r2SCAN+U predicts that Sr4Ca4Mn5Fe3O24 in P1, triclinic has a total magnetic moment per atom of 0.38 μB per atom.
r2SCAN+U gives quadruple perovskite YCu3Mn4O12 a total magnetic moment per atom of 0.50 μB per atom. In experiments on YCu3Mn4O12 (Im-3), the saturation moment per atom is 0.47 μB.
r²SCAN gives Zr2FeRu in Fm-3m, cubic a total magnetic moment per atom of 0.00 μB per atom.
r2SCAN+U predicts that Ag6Cu3F14 in P1 has a total magnetic moment per atom of 0.22 μB per atom.
r2SCAN+rVV10 predicts that Y5Co2Te2 in Cmcm, orthorhombic has a total magnetic moment per atom of 0.02 μB per atom.
r2SCAN+U predicts that MnGe2O6 in C2/c has a total magnetic moment per atom of 0.00 μB per atom.
r2SCAN+rVV10 predicts that Bi2PdF8 in C2/m, monoclinic has a total magnetic moment per atom of 0.00 μB per atom.
r²SCAN gives MoCrNi2 in P4/mmm, tetragonal a total magnetic moment per atom of 0.40 μB per atom.
r²SCAN predicts that FePt9In2 in P4/mmm, tetragonal has a total magnetic moment per atom of 0.44 μB per atom.
r²SCAN predicts that Co3Se8 in R-3, rhombohedral has a total magnetic moment per atom of 0.09 μB per atom.
r²SCAN gives Ba3ScGa2O8 in C2/m, monoclinic a total magnetic moment per atom of 0.07 μB per atom.
r2SCAN+rVV10 gives ScUSe4 in P2/m, monoclinic a total magnetic moment per atom of 0.00 μB per atom.